DFT results

r2SCAN predicts that the (112) surface of Ta4GaSi (space group P4/mcc) has an E$_{surf}$ of 2.5 J m-2.